DFT results

| compound | space group | functional | remark | energy of formation [eV per atom] |
|---|---|---|---|---|
| Fe5Co3PtNi | P4mm, #99 | DFT (LDA) | doubtful: it includes the strain energy of another functional's geometry | 0.02 |